Calculated properties

At the r2SCAN level, a Ga atom (bonded to 4 O at 1.83 to 1.89 Å) (the lower in coupling of 2 such) in InGaZnO4 in a low-density amorphous state at 5.24 g/cm³ (defect-free, melt-quenched sample 4) (remark: such values missed their lab check; a learned potential made the glass) shows a nuclear quadrupole coupling constant C_Q of ⁷¹Ga of -8.3 MHz and an asymmetry parameter η of the electric field gradient tensor of 0.47.